Computed values

InAl3As4 in P-4m2, neutral As vacancy defect (site 5 of 5), periodic cell with 32 atoms
functional: r2SCAN
calculated largest energy gap near the Fermi level: 0.522 eV
calculated gap between the highest occupied and lowest unoccupied levels: 0.000 eV